When Mg7O7HF [P-3m1, trigonal] is calculated with r²SCAN+rVV10 (remark: or more), the electron effective mass in the heaviest direction is 50 m_e and the hole effective mass in the heaviest direction is 50 m_e.
We ran DFT-r2SCAN on Ba8Bi8AtCl39 [P2] (remark: or more) and found that its electron effective mass in the heaviest direction is 50 m_e.
When Na6Ta4O13 [P21] is calculated with a calculation of effective masses (r²SCAN on HSE06's structure, without spin-orbit coupling) (remark: or more), the electron effective mass in the heaviest direction is 50 m_e and the hole effective mass in the heaviest direction is 50 m_e.
When C12As4N12BrF31 [P1, triclinic] is calculated with a calculation of effective masses (r²SCAN on HSE06+D3's structure, without spin-orbit coupling) (remark: or more), the electron effective mass in the heaviest direction is 50 m_e, the average effective mass of holes is 50.00 m_e, the minimum eigenvalue of the hole effective-mass tensor is 50.00 m_e and the hole effective mass in the heaviest direction is 50 m_e.
When CaMg2Mn2(CN2)5 [P-1] is calculated with r²SCAN+rVV10 (remark: or more), the electron effective mass in the heaviest direction is 50 m_e and the hole effective mass in the heaviest direction is 50 m_e.
When Mg10ZnO11HF [R3m, rhombohedral] is calculated with r²SCAN+rVV10 (remark: or more), the electron effective mass in the heaviest direction is 50 m_e and the hole effective mass in the heaviest direction is 50 m_e.